Simulation summary

We ran DFT-PBE on TaTi (#221) and found that its unit cell dimension a is 3.271 angstrom, its ρ_calc is 10.86 g cm⁻³, its nearest-neighbor distance averaged over all atoms is 2.833 angstrom and its minimum atomic pair distance r_min is 2.833 angstrom. We ran DFT-PBEsol on Si(Sb) (5-fold site) in a sheet of BiSbTe3 (sublattice concentration 1/6) and found that its unit cell dimension a is 4.233 angstrom, its cell parameter along the b axis is 23.84 angstrom, its thickness between the outermost atoms is 3.958 angstrom, its average distance from the dopant site to its 5 nearest neighbors is 2.822 angstrom and its areal strain based on area per atom is -1.279 %. We ran DFT-PBEsol on InGaNAs (#156) and found that its unit cell dimension a is 3.751 angstrom, its lattice parameter c is 6.189 angstrom, its ρ_calc is 6.022 g cm⁻³, its nearest-neighbor distance averaged over all atoms is 2.131 angstrom and its minimum atomic pair distance r_min is 1.945 angstrom. We ran DFT-r2SCAN on In(Sn) (site 1 of 5) in SnGe (#44) (dopant: In, 10%) and found that its unit cell dimension a is 4.269 angstrom, its cell parameter along the b axis is 4.325 angstrom, its lattice parameter c is 31.18 angstrom, its average distance from the dopant site to its 4 nearest neighbors is 2.709 angstrom and its per-atom volume change ΔV/V_0 is -0.316 %. When Co substituting for Cu in delafossite CuInO2 (R-3m) (1 in 7) is calculated with DFT-r2SCAN, the unit cell dimension a is 3.315 angstrom, the lattice parameter c is 17.38 angstrom, the average distance from the dopant site to its 2 nearest neighbors is 1.819 angstrom and the per-atom volume change ΔV/V_0 is 0.201 %. We ran DFT-PBE on TiWN (#156) and found that its unit cell dimension a is 3.005 angstrom, its lattice parameter c is 4.703 angstrom, its ρ_calc is 11.10 g cm⁻³, its nearest-neighbor distance averaged over all atoms is 2.094 angstrom and its minimum atomic pair distance r_min is 2.075 angstrom. We ran PBE+D3(BJ) on F(O) (next to 3 V) in WVO4 (#187) (sublattice concentration 1/16) and found that its unit cell dimension a is 2.795 angstrom, its average distance from the dopant site to its 3 nearest neighbors is 2.119 angstrom and its per-atom volume change ΔV/V_0 is 0.557 %. When zinc-blende SiGe (#216) is calculated with DFT-PBE, the unit cell dimension a is 5.612 angstrom, the ρ_calc is 3.785 g cm⁻³, the nearest-neighbor distance averaged over all atoms is 2.430 angstrom and the shortest distance between non-H atoms is 2.430 angstrom. We ran DFT-r2SCAN on InGaP2 (#8) and found that its unit cell dimension a is 13.50 angstrom, its cell parameter along the b axis is 3.986 angstrom and its lattice parameter c is 11.44 angstrom. When TaNbC2 (#166) is calculated with DFT (LDA), the unit cell dimension a is 3.126 angstrom, the lattice parameter c is 15.31 angstrom, the ρ_calc is 11.45 g cm⁻³, the nearest-neighbor distance averaged over all atoms is 2.205 angstrom and the minimum atomic pair distance r_min is 2.200 angstrom. When cubic Ag2O (#224) is calculated with DFT-PBEsol, the unit cell dimension a is 4.704 angstrom. In the lab, it shows a = 4.73 Å (cuprite type). When KRb3Se2Br6Cl6 (R3m) is calculated with PBE+D3(BJ), the unit cell dimension a is 7.293 angstrom and the lattice parameter c is 35.33 angstrom.